Computed values

According to r2SCAN, intermetallic Hf3Pt [No. 194] (under an applied pressure of 10 GPa) has a N(E) within ~0.2 eV of E_F of 0.865 states/eV per atom.
At the PBEsol level, diiridium phosphide [No. 225] shows a N(E) within ~0.2 eV of E_F of 0.305 states/eV per atom, a mean Fermi speed of 9.780 10⁵ m/s, a direction-averaged Drude plasma frequency of 7.791 eV and a product of resistivity and electron mean free path, averaged over directions of 9.157 10⁻¹⁶ Ω m².
At the PBEsol level, B20 nickel monosilicide shows a N(E) within ~0.2 eV of E_F of 0.347 states/eV per atom.
According to r²SCAN+rVV10, intermetallic MoNb [No. 123] (remark: doubtful) has a N(E) within ~0.2 eV of E_F of 0.615 states/eV per atom and a mean Fermi speed of 7.605 10⁵ m/s.
At the revPBE level, Pt2CoNi [I-4m2] shows a N(E) within ~0.2 eV of E_F of 1.143 states/eV per atom, a mean Fermi speed of 2.995 10⁵ m/s, a near-E_F spin polarization of -56.78 % and a highest spin moment of any atom of 1.887 Bohr magnetons.
According to PBE, layered perovskite Sr2RuO4 [I4/mmm] (-2.4% biaxial strain in the (001) plane) has a N(E) within ~0.2 eV of E_F of 0.423 states/eV per atom and an average in-plane stress (tensile positive) of -8.957 GPa.
According to PW91, tantalum arsenide [No. 186] has a N(E) within ~0.2 eV of E_F of 0.752 states/eV per atom and a mean Fermi speed of 2.396 10⁵ m/s.
According to PBE, the hafnium vanadium nitride HfVN2 [No. 187] (keeping the HfTaN2 lattice) has a N(E) within ~0.2 eV of E_F of 0.482 states/eV per atom and a mean Fermi speed of 2.882 10⁵ m/s.
At the LDA level, the lithium copper lead nitride LiCuPbN2 [No. 115] (under an applied pressure of 4 GPa) (remark: doubtful) shows a N(E) within ~0.2 eV of E_F of 0.106 states/eV per atom.
According to TPSS, the tantalum niobium molybdenum carbide Ta2NbMoC4 [No. 12] (under biaxial strain of -1.5% in the (100) plane) has a N(E) within ~0.2 eV of E_F of 0.320 states/eV per atom.
According to PW91, NiAs-type AuSn has a N(E) within ~0.2 eV of E_F of 0.334 states/eV per atom and a mean Fermi speed of 11.45 10⁵ m/s.
At the PBE level, intermetallic CaBi3 [No. 221] (remark: doubtful) shows a N(E) within ~0.2 eV of E_F of 0.451 states/eV per atom and a mean Fermi speed of 9.757 10⁵ m/s.
According to r²SCAN+rVV10, CoNiSi4 [P4/mmm] has a N(E) within ~0.2 eV of E_F of 0.166 states/eV per atom.
According to PBEsol, intermetallic NaLiPd6 [No. 12] (under biaxial strain of +2% in the (001) plane) has a N(E) within ~0.2 eV of E_F of 1.111 states/eV per atom, a strain-induced change in total energy of 4.791 meV per atom and an average in-plane stress (tensile positive) of 2.681 GPa.
At the PBEsol level, IrNiGeSi [No. 26] (under uniaxial strain of -1.5% in the [010] direction) shows a N(E) within ~0.2 eV of E_F of 0.328 states/eV per atom, a strain-induced change in total energy of 1.356 meV per atom and a longitudinal stress in uniaxial tension (+) or compression (−) of -2.147 GPa.
According to PBEsol, intermetallic Na3In [No. 139] (under an applied pressure of 2 GPa) has a N(E) within ~0.2 eV of E_F of 0.505 states/eV per atom and a mean Fermi speed of 6.087 10⁵ m/s.
According to LDA, VC [Fm-3m] (on the lattice of NbC) has a N(E) within ~0.2 eV of E_F of 0.759 states/eV per atom, a mean Fermi speed of 3.718 10⁵ m/s and a highest spin moment of any atom of 0.000 Bohr magnetons.
According to revTPSS, NbWC2 [Pmm2] has a N(E) within ~0.2 eV of E_F of 0.615 states/eV per atom and a mean Fermi speed of 3.705 10⁵ m/s.
At the optB88-vdW level, the strontium titanium niobium oxide Sr2TiNbO6 [No. 123] shows a N(E) within ~0.2 eV of E_F of 0.207 states/eV per atom.
At the LDA level, the tungsten tantalum selenide WTaSe4 [No. 187] shows a N(E) within ~0.2 eV of E_F of 0.434 states/eV per atom.
At the PBEsol level, PtPb [P63/mmc] (+0.5% biaxial strain in the (10-10) plane) shows a N(E) within ~0.2 eV of E_F of 0.489 states/eV per atom, a mean Fermi speed of 7.890 10⁵ m/s, a strain-induced change in total energy of 0.468 meV per atom and an average in-plane stress (tensile positive) of 0.762 GPa.
At the LDA level, CrB-type calcium monosilicide [No. 63] (under an applied pressure of 2 GPa) shows a N(E) within ~0.2 eV of E_F of 0.464 states/eV per atom.
According to r2SCAN, Ti2CS2 [I4/mmm] (at 6 GPa) (remark: doubtful) has a N(E) within ~0.2 eV of E_F of 0.253 states/eV per atom.
According to LDA, intermetallic RhNi [No. 166] (keeping the CoNi lattice) has a N(E) within ~0.2 eV of E_F of 1.540 states/eV per atom, a mean Fermi speed of 3.504 10⁵ m/s and a highest spin moment of any atom of 0.000 Bohr magnetons.